1. AuPd2Y2(100) surface in P4/mbm, 7.4-Å-thick slab: r²SCAN theoretical bandgap 0.00 eV